{"compound": "bare (110)-oriented molybdenum surface", "system": "Ru atom (in O2Ru; bonded to 2 O, and to 4 Mo of the surface) of reacted RuO4 (split into ORu (on Mo) and 3 × O (on Mo)), coverage 0.89 per nm²", "method": "RPBE ΔSCF on r2SCAN+rVV10 geometries", "remark": "not checked against measurements; other products may be lower; less sure for a transition metal in a compound", "core-level Ru 3d5/2 binding-energy shift (relative to Ru bonded to 4 O in gaseous RuO4, after adding the adsorbate-free surface's work function) [eV]": -11.19}
{"compound": "the reaction SiHBr* → SiH* + Br* on Mo/Si-terminated tetragonal MoSi2(110)", "method": "rev-vdW-DF2", "remark": "this method missed its lab check", "activation barrier from the adsorbed reactant [eV]": 0.17}
{"compound": "Al(C2H5)3Cl + TaCl4 → Al(C2H5)2Cl + Ta(C2H5)Cl4 reaction with all species adsorbed on Al-terminated Al3Ta(110)", "method": "harmonic transition-state theory on rev-vdW-DF2", "remark": "this method missed its lab check on barriers; the surface itself rearranges", "log10 of the backward rate constant in s⁻¹ (300 °C, per site at unit coverages)": 0.5}
{"compound": "the reaction CH2CH* → CH2C* + H* on Al/Ni-terminated NiAl(110)", "method": "optB88-vdW//rev-vdW-DF2", "remark": "not checked against measurements", "reaction energy (each species adsorbed separately) [eV]": 0.03}
{"compound": "cleavage of hydrogen from surface-bound SiHCl2, with SiCl2 and H both staying adsorbed, on Mo3Si(110) terminated by silicon", "method": "rev-vdW-DF2", "remark": "this method missed its lab check", "activation barrier from the adsorbed reactant [eV]": 0.40}
{"compound": "the gas-phase dissociative ionization e⁻ + GaHCl2 → GaCl2⁺ + H + 2 e⁻", "method": "B2GP-PLYP-D3(BJ)//ωB97X-D3(BJ)", "remark": "not checked against measurements", "thermochemical threshold energy at 0 K [eV]": 11.31}
{"compound": "CF2 adsorbed on low-cristobalite SiO2(101) with a surface Si–CH3 density of 4.9 nm⁻²", "system": "coverage 0.61 per nm², intact", "method": "r2SCAN+rVV10", "remark": "at best metastable, as a reacted form is lower in r2SCAN+rVV10", "shortest nonbonded distance from adsorbate C to surface O [Å]": 2.90, "largest change in C-F bond length on adsorption [Å]": 0.004}
{"compound": "the second intermediate in the aqueous cleavage of the Si-O bond of SiF3-OSiF3 (a cluster model of SiO2) by F⁻", "system": "3 further explicit waters, etchant at 1 mol/L, associative path; at this point: adduct", "method": "ωB97M-V/SMD//B3LYP-D4", "Si-O Wiberg bond order (bond to the leaving group)": 0.52, "intrinsic atomic orbital charge on the central Si [e]": 1.99, "intrinsic atomic orbital charge on the leaving O [e]": -1.04}
{"compound": "F2 adsorbed on the clean m-HfO2(-111) surface", "system": "coverage 0.76 per nm², reacted: split into 2 × F (on Hf), 1 F-F bond opened", "method": "HSE06-D3//r2SCAN+rVV10", "remark": "not checked against measurements", "reactive adsorption energy from the gas (negative if exothermic) [eV]": -3.64}
{"compound": "substitutional P on Si sites at the Σ11 (113)[1-10] symmetric tilt grain boundary of fluorite-type CoSi2", "system": "substituting on the most compressed Si site, one solute atom per 0.94 nm²", "method": "r2SCAN meta-GGA", "remark": "not checked against measurements", "segregation energy from a substitutional site in bulk CoSi2 (negative if bound) [eV]": 0.03}
{"compound": "reaction Ta(N(CH3)2)3(NH)* → Ta(HN(CH3)2)(N(CH3)2)2N* on N-terminated ε-TaN(10-11)", "method": "RPBE//rev-vdW-DF2", "remark": "this method puts whole depositions too far uphill", "reaction energy (each species adsorbed separately) [eV]": 0.24}
{"compound": "MoCl5 adsorbed on the clean anatase TiO2(101) surface", "system": "coverage 0.86 per nm², intact", "method": "r2SCAN+rVV10", "deformation energy of the surface [eV]": 2.65, "deformation energy of the adsorbate [eV]": 2.01, "interaction energy of the deformed adsorbate and surface [eV]": -6.76, "nonlocal dispersion term of the adsorption energy [eV]": -0.63, "zero-point energy change on adsorption [eV]": 0.03, "highest harmonic wavenumber of the adsorbate [cm-1]": 410}